DFT results

| Formula | Symmetry | System | Method | Remark | CBM depth below vacuum [eV] |
|---|---|---|---|---|---|
| Cs2P3 | Fmmm | (001) surface, ending in half a plane of Cs over P, from the bulk band edges | r²SCAN+rVV10 | The ionisation energy lies outside the usual range, so it may be wrong | 0.39 |
| ScInF6 | R-3 | (10-14) surface plane, terminated by 2 F, with ScInF2 beneath, from the bulk band edges | r²SCAN | - | 4.86 |
| Ag<sub>2</sub>SiTe<sub>3</sub>(001) surface | P2<sub>1</sub>/c | top layer Ag, then Te, from the bulk band edges | HSE | - | 3.93 |
| K4W2OCl10 | I4/mmm | (114) surface, ending in OCl2 (out of OCl4) over Cl, from the bulk band edges | HSE | - | 3.89 |
| Rb<sub>4</sub>Mg<sub>3</sub>H<sub>10</sub>(110) surface | Cmce | top layer H, then Mg, from the bulk band edges | r²SCAN | - | 0.57 |
| AgZn<sub>2</sub>AlS<sub>4</sub>(101) surface | I-42m | top layer half a layer of Ag, then S, from the bulk band edges | r²SCAN | - | 3.78 |
| Y<sub>2</sub>Si<sub>9</sub>B<sub>36</sub>C(20-1) surface | Cm | top layer half a layer of Y, then Si, from the bulk band edges | r²SCAN | - | 3.43 |
| MgW2O6 | Pmn21 | (100) surface, ending in MgO2 over 2 O, from the bulk band edges | r²SCAN+U | - | 3.68 |